First-principles data

N₂H₄(ads) → 2 NH₂(ads) on Mo(321) with 6.3 preadsorbed Br atoms per nm², surface cell area 1.11 nm² by optB88-vdW//rev-vdW-DF2 (remark: the same calculation in rev-vdW-DF2 missed its lab check on clean surfaces' barriers; any barrier to entering the layer is left out) → transition-state level on the energy profile, with the gas-phase reactant as zero -1.02 eV